Computed values

Pca2₁ ZrO2 with 6.25% Mg on cation sites, compensated by vacancies on 3.12% of O sites (cell relaxed to zero stress, single Zr30Mg2O62 SQS, all units switched together through Pbcm, oxygen penetrating the cation planes) was studied in HSE06 on r²SCAN+rVV10 geometries, where its calculated E_g (at the transition state) equals 4.90 eV. Sc-doped, O-deficient tetragonal ZrO2 (P42/nmc) with Sc on 6.25% of cation sites and compensating vacancies on 1.56% of O sites (coherent with the (111) plane of the polar phase at +1% biaxial strain, in its own most stable orientation, one SQS supercell (Zr30Sc2O63)) was studied in HSE06 on r²SCAN+rVV10 geometries (remark: not checked against measurements), where its calculated E_g (counting any defect levels) equals 5.57 eV. Within r2SCAN meta-GGA, polar Pca2₁ orthorhombic ZrO2 (epitaxially strained to the (111) plane of the polar phase at 0% biaxial strain, in its own lowest-energy orientation) (remark: not checked against measurements) is found to have a calculated E_g of 4.40 eV. Within DFT-LDA, Ge-doped m-ZrO2 (P21/c), 6.25 cat% Ge (coherent with the (001) plane of the polar phase at 0% biaxial strain, in its own most stable orientation, one SQS supercell (Zr30Ge2O64)) (remark: not checked against measurements) is found to have a calculated E_g (counting any defect levels) of 3.30 eV. Within HSE06 on r²SCAN+rVV10 geometries, wurtzite Ga0.75Sc0.25N containing 50 at.% aluminum relative to total cations (relaxed lattice parameters and positions (zero stress), one Al24Sc12Ga12N48 SQS, no configurational averaging) (remark: this method missed its lab check) is found to have a calculated E_g (counting any defect levels) of 4.60 eV. Within r2SCAN meta-GGA, Pca2₁ ZrO2 with 6.25% Er on cation sites, compensated by vacancies on 1.56% of O sites ((111) layer biaxially strained by -2%, one Zr30Er2O63 quasirandom cell, no configurational averaging) (remark: not checked against measurements; 4f levels left out) is found to have a calculated E_g (counting any defect levels) of 3.77 eV. vacancy-compensated Sb-doped Hf0.5Zr0.5O2 in the antipolar Pbca structure, 18.8% Sb on cation sites, 4.69% V_O on O sites (relaxed lattice parameters and positions (zero stress), one Hf13Zr13Sb6O61 SQS, no configurational averaging) was studied in DFT-LDA (remark: not checked against measurements; the antipolar phase is strongly distorted), where its calculated E_g (counting any defect levels) equals 1.80 eV. a 4-layer stack of H-MoTe2 in AbA BcB CbC BcB stacking (stacking listed bottom to top, anions in uppercase) was studied in rev-vdW-DF2 (remark: not checked against measurements), where its calculated E_g equals 0.81 eV. Y-doped anatase TiO2 with 1 Y on the Ti sublattice and 1 H at interstitial sites per 8 f.u. (lowest-energy configuration found, zero stress, space group P1) was studied in DFT-LDA (remark: not checked against measurements), where its calculated E_g equals 2.30 eV. Within r2SCAN meta-GGA, polar orthorhombic (Pca21) HfO2 with W on 6.25% of the cation sites and compensating vacancies on 3.12% of the cation sites (stress-free, one quasi-random Hf29W2O64 cell) (remark: not checked against measurements) is found to have a calculated E_g (counting any defect levels) of 2.76 eV. La/Ta co-substituted Pca2₁ ZrO2 (La on 3.12% of cation sites, Ta on 3.12% of cation sites) (cell relaxed to zero stress, single Zr30LaTaO64 SQS, all units switched together through Pbcm, oxygen penetrating the cation planes) was studied in HSE06 on r²SCAN+rVV10 geometries, where its calculated E_g (at the transition state) equals 5.22 eV. Pca2₁ HfO2 with 6.25% Dy on cation sites, compensated by vacancies on 1.56% of O sites (stress-free, single Hf30Dy2O63 special quasirandom structure, lowest-barrier path found without constraints for polarization reversal in 32 formula units) was studied in HSE06 on r²SCAN+rVV10 geometries (remark: 4f levels left out), where its calculated E_g (at the transition state) equals 5.04 eV.